DFT results

Formula	Case	Method	Remark	Result
isolated slab with 8 metal-atom layers built from bulk ferroelectric Pca21 ZrO2 in the (101) orientation	polar axis: c, cell: 1x2 (74 Å²), adsorbates: OH⁻ (positive face) and H⁺ (negative face), pairs per cell: 3	one-shot HSE06 on r²SCAN+rVV10 orbitals and geometries	not checked against measurements; includes the effect of the field from its faces' net charge	slab energy in excess of the bulk crystal and free H2O at 0 K, divided by the total area of both surfaces 1.075 J/m²; formation energy relative to monoclinic P21/c bulk and gas-phase H2O at 0 K 373.5 meV per cation; H2O adsorption energy per pair of charges placed on the faces, relative to the clean slab (negative if exothermic) -2.174 eV
(0001)-cut slab of B4 (wurtzite, P63mc) AlN with 6 cationic layers and vacuum on both sides	clean surface	LDA on r²SCAN+rVV10 geometries	not checked against measurements; unsure, as the film's gap is nearly or fully closed in r2SCAN+rVV10; includes the effect of the field from its faces' net charge; it may have no barrier to the lower form; only metastable	surface excess energy per unit area relative to the parent crystal, averaged over both sides 3.711 J/m²; excess energy over wurtzite bulk (P63mc) 643.2 meV per cation
free-standing (001) slab of monoclinic (P21/c) Hf0.5Zr0.5O2 with 6 cation layers	Hf and Zr ordered on alternate planes, bare slab with its in-plane cell relaxed, areas taken before relaxation	one-shot HSE06 on r²SCAN+rVV10 orbitals and geometries	not checked against measurements; the film left that phase as it relaxed, and what it became depends on the search	surface excess energy per unit area relative to the parent crystal, averaged over both sides 1.051 J/m²; ΔE_tot w.r.t. the bulk P21/c phase 291.0 meV per cation
isolated slab with 6 metal-atom layers built from bulk ferroelectric Pca21 HfO2 in the (001) orientation	1 by 2 cell, polar axis c, positive face gains 3 F⁻ and negative face has as many O swapped out for F per 52 Å² cell	HSE06 on r²SCAN+rVV10 geometries	not checked against measurements; includes the effect of the field from its faces' net charge; it may have no barrier to the lower form; only metastable	slab excess energy over the bulk crystal and isolated HF and H2O at 0 K, divided by the combined area of both faces 0.485 J/m²; formation energy relative to bulk monoclinic P21/c and gas-phase HF and H2O at 0 K 204.6 meV per cation
(0001)-cut slab of B4 (wurtzite, P63mc) ZnO with 2 cationic layers and vacuum on both sides	bare, faces named by its polarization as cut	r²SCAN on r²SCAN+rVV10 geometries	not checked against measurements; the film left that phase as it relaxed, and what it became depends on the search	surface excess energy per unit area relative to the parent crystal, averaged over both sides 0.793 J/m²; excess energy over wurtzite bulk (P63mc) 447.6 meV per cation; vacuum-level shift on going from the negatively to the positively polarised face -0.02 eV